DFT results

1. (121)-oriented AgPd3S4 surface in P4_2/m, no. 84: r²SCAN+rVV10 surface energy 0.93 J/m2
2. γ-Ti3O5 in C2/c: r²SCAN+U shear modulus 87 GPa, Young's modulus 227 GPa
3. Tl3NbS4 in I-43m, no. 217: r2SCAN bulk modulus 25 GPa
4. FeP3O9 in Cc: r²SCAN+U density 3.05 g/cm³, energy above competing phases -67 meV/atom [experimental value: FeP3O9 (amorphous): density = 2.8 g/cm³ (melt-quenched glass)]